Ca3Ni6Sn5 in Immm; r2SCAN meta-GGA; average Ca Bader charge 1.36 e; average Ni Bader charge -0.47 e; average Sn Bader charge -0.25 e
Cu2AgZn2Ga2 in C2/m; r2SCAN meta-GGA; average Cu Bader charge -0.17 e; average Ag Bader charge -0.28 e; average Zn Bader charge 0.18 e; average Ga Bader charge 0.12 e
Fe5Ti3As4 in No. 6; r2SCAN meta-GGA; average Ti Bader charge 1.35 e; average Fe Bader charge 0.24 e; average As Bader charge -1.31 e
C30H32N6NiO4P2S4 in No. 2; r2SCAN+rVV10; average S Bader charge -0.95 e
nickel in No. 194; r2SCAN meta-GGA; average Ni Bader charge 0.00 e
FeGeOSe in No. 29; r2SCAN+rVV10; average Fe Bader charge 1.22 e; average Ge Bader charge 0.90 e; average O Bader charge -1.31 e; average Se Bader charge -0.82 e
NaLiAlF5 in C2/c; r2SCAN meta-GGA; average Na Bader charge 0.92 e; average Li Bader charge 0.91 e; average Al Bader charge 2.64 e; average F Bader charge -0.89 e
In2Rh2La5 in No. 64; r2SCAN meta-GGA; average La Bader charge 1.16 e; average Rh Bader charge -1.65 e; average In Bader charge -1.25 e